La2Zn2AsSbO2 (No. 99), (001) plane strained biaxially by +2.4%, remaining dimensions unchanged; HSE06 (remark: without LO-TO splitting); ω_max(Γ) 392 cm⁻¹
Ru2Ni (P-62m); PBEsol (remark: without LO-TO splitting); ω_max(Γ) 273 cm⁻¹
Sr4Ga6O12Te (No. 217); HSE06 (remark: without LO-TO splitting); ω_max(Γ) 822 cm⁻¹
Ir3Cu (No. 47); PBEsol (remark: without LO-TO splitting); ω_max(Γ) 231 cm⁻¹
AgAl7 (No. 2); PET-OMAD-S (machine-learned potential) (remark: without LO-TO splitting); ω_max(Γ) 310 cm⁻¹
LuTaN2 (No. 194); PBEsol (remark: without LO-TO splitting); ω_max(Γ) 667 cm⁻¹
AgZn3InS5 (No. 1), under 3 GPa pressure; PBEsol (remark: without LO-TO splitting); ω_max(Γ) 362 cm⁻¹
KNa2ZnH5 (No. 71), (001) plane strained biaxially by -1.5%, remaining dimensions unchanged; r2SCAN+D3(BJ)-ATM (remark: without LO-TO splitting); ω_max(Γ) 1394 cm⁻¹
VTi3C4 (No. 139); PBEsol (remark: without LO-TO splitting); ω_max(Γ) 686 cm⁻¹
lanthanum silver oxysulfide (LaAgOS) (No. 67), using the LaAuOS cell parameters; PBEsol (remark: without LO-TO splitting); ω_max(Γ) 453 cm⁻¹
ordered GaP0.6Sb0.4 (No. 160), using the In5P3Sb2 cell parameters; r2SCAN (remark: without LO-TO splitting); ω_max(Γ) 280 cm⁻¹
K2LiScI2Br4 (No. 87), +1.5% isotropic strain within the (110) plane; PBEsol (remark: without LO-TO splitting); ω_max(Γ) 271 cm⁻¹
Ga5N2As2Sb (No. 160), +1% isotropic strain within the (0001) plane; SevenNet-0 (machine-learned potential) (remark: without LO-TO splitting); ω_max(Γ) 511 cm⁻¹
YCu2Al3 (No. 191), [0001]–[11-20] shear strain: +1.5%; r2SCAN (remark: without LO-TO splitting); ω_max(Γ) 472 cm⁻¹
MgZr3 (No. 139), -0.75% isotropic strain within the (001) plane; PBEsol (remark: without LO-TO splitting); ω_max(Γ) 275 cm⁻¹
chalcopyrite CdSiAs2 (I-42d), +4.5% shear strain between [110] and [001]; MACE-MPA-0 (machine-learned potential) (remark: without LO-TO splitting); ω_max(Γ) 345 cm⁻¹